Calculated properties

With HSEsol, we obtain for triclinic Mg8Cd7SnTe4Se12 in P1 a calculated energy gap of 1.44 eV. With HSE06, we obtain for triclinic Tl2Te3O7 in P-1 a calculated energy gap of 3.66 eV. Calculations on Fe3Co2 in R-3m with r2SCAN yield a calculated energy gap of 0.00 eV. Calculations on Mg8CrIr7F48 in R-3 with HSE06 yield a calculated energy gap of 0.50 eV. Calculations on monoclinic K2CN2 in C2/m with evGW0 yield a calculated energy gap of 6.30 eV. Calculations on tetragonal AgIn7Te4Se16 in I-4 with HSE06 yield a calculated energy gap of 0.00 eV. Calculations on tetragonal LiCuAl2Te4 in I-4 with HSE06 yield a calculated energy gap of 2.63 eV. With HSE06+D3, we obtain for HgCdTeS in R3m a calculated energy gap of 0.37 eV. Calculations on Sc2Zr8O19 in P-4m2 with DD-r2SCANH with spin-orbit coupling yield a calculated energy gap of 4.74 eV. Calculations on monoclinic Pb2VO2(SeO3)2Cl in P2_1 with HSE06 yield a calculated energy gap of 2.49 eV. Experiment gives Pb2VO2(SeO3)2Cl (monoclinic) a band gap of 2.41 eV. With HSE06, we obtain for triclinic Y24Al7TcO48 in P1 a calculated energy gap of 2.25 eV. Calculations on monoclinic Lu12CoTa3O28 in C2 with PBE0 yield a calculated energy gap of 2.56 eV. Calculations on Ba3Fe2WO9 in P63mc with HSE06 yield a calculated energy gap of 3.63 eV. With evGW0, we obtain for monoclinic AuPO4 in C2/c a calculated energy gap of 4.65 eV. With HSE06, we obtain for tetragonal Ag2BeSnS4 in I-42m a calculated energy gap of 1.51 eV. Calculations on rhombohedral K2TiTeO6 in R3 with HSE06 yield a calculated energy gap of 4.18 eV.